Cu [Fm-3m], free-standing 1.14 nm thick (110) film, 9 atomic layers, with 5.5 H atoms/nm² adsorbed in an ordered layer on the top face, 300 K, current along [001] by r2SCAN (remark: not checked against measurements) -> ballistic conductance per width 11.0 G₀/nm, ballistic conductance per cross-sectional area 0.749 ×10¹⁵ S/m², ratio to the bulk's ballistic conductance per area 0.676, ratio to the bulk's conductivity (at the same constant relaxation time) 0.518, ratio to the clean film's ballistic conductance (along the same crystal direction) 0.777
ordered Hf0.5Zr0.5O2 [Pc, monoclinic], Mg–vacancy complex (Mg_Hf–Va_O), O position, neighbour shell 2 Hf + 2 Zr averaging 2.19 Å, spin moment 1 μB at q = -1, 0 μB at q = -2, metastable at q = -1 by DD-r2SCAN (remark: the host also self-traps holes; such values missed their lab check) -> vertical emission energy if radiative (hole capture at charge -2) 3.81 eV, vertical photoionization energy (hole release from charge -1) 5.67 eV
H2* → 2 H* on Al-terminated Al3Ti(110) at 17.1 Al nm⁻² precoverage, periodic surface cell of 1.4 square nanometres by optB88-vdW//rev-vdW-DF2 (remark: not checked against measurements) -> reaction energy (each species adsorbed separately) 0.15 eV
amorphous In-Ga oxide (In:Ga = 2:1), Ga atom (neighbours O at 1.83, 1.89 and 1.90 Å; H at 1.53 Å; nearest metal Ga at 2.88 Å; 1.53 Å from the defect) at interstitial H (charge -1; as H on metal; nearest metals Ga at 1.5 Å, In at 2.5 Å, Ga at 2.6 Å, Ga at 3.1 Å and In at 3.4 Å) by r2SCAN ΔSCF (remark: not checked against measurements; a learned potential made the glass; usually not the lowest form at this charge; includes a lasting rearrangement of the glass; without the cell's charged background, about 0.2 eV higher per unit of positive charge) -> core-level Ga 2p binding-energy shift (relative to its element's mean in the defect-free film) 0.00 eV